DFT results

With r2SCAN, we obtain for Zn at the (11-21)[1-100] symmetric tilt grain boundary in hcp Ru (most stable site, one solute atom per 0.84 nm²) a smallest Zn-Ru spacing around the Zn solute of 2.54 Å, a Q_Bader(Zn solute) of 0.30 e and a Voronoi cell volume of the Zn solute of 13.9 Å3.